Calculated properties

DFT (PBEsol) run on titanium monoaluminide (space group No. 123), L1₀, uniaxial compressive stress along [001], all other stress components zero (remark: past the first instability in r2SCAN) finished: true compressive stress at 12% compression = 9.63 GPa, true compressive stress at 13% compression = 9.82 GPa, true compressive stress at 14% compression = 9.74 GPa, true compressive stress at 16% compression = 8.60 GPa
RPBE run on zinc monoxide (space group No. 186), wurtzite phase, under uniaxial compressive stress in the [2-1-10] direction finished: true compressive stress at 0.8% compression = 0.94 GPa, true compressive stress at 2% compression = 2.37 GPa, true compressive stress at 4% compression = 4.80 GPa, true compressive stress at 6% compression = 7.38 GPa, true compressive stress at 8% compression = 10.1 GPa, true compressive stress at 10% compression = 13.0 GPa
DFT (PBEsol) run on gallia (space group No. 12), β-Ga2O3 structure, b < c < a, β = 104°, uniaxial compression along [001], all other stress components relaxed (remark: past the first instability in r2SCAN) finished: true compressive stress at 12% compression = 29.0 GPa, true compressive stress at 14% compression = 35.4 GPa, true compressive stress at 16% compression = 42.7 GPa, true compressive stress at 18% compression = 51.1 GPa, true compressive stress at 20% compression = 61.0 GPa, true compressive stress at 22% compression = 72.2 GPa
DFT (PBEsol) run on scandium trialuminide (space group No. 221), L12 phase, uniaxially compressed along [111] with the remaining stresses relaxed to zero (remark: past the first instability in r2SCAN) finished: true compressive stress at 14% compression = 34.0 GPa, true compressive stress at 16% compression = 37.6 GPa, true compressive stress at 18% compression = 40.7 GPa, true compressive stress at 19% compression = 41.8 GPa, true compressive stress at 20% compression = 40.9 GPa, true compressive stress at 22% compression = 35.1 GPa
DFT (PBEsol) run on platinum dialuminide (space group No. 225), fluorite structure, uniaxial compression along [111], other stress components relaxed finished: true compressive stress at 0.8% compression = 1.06 GPa, true compressive stress at 2% compression = 2.54 GPa, true compressive stress at 4% compression = 5.24 GPa, true compressive stress at 6% compression = 8.13 GPa